{"compound": "Hf2TeSeH2I2", "space_group": "Pm", "method": "rVV10", "HfTeHI–HfSeHI mixing energy (R3m endmembers as reference) [meV per atom]": 2.701}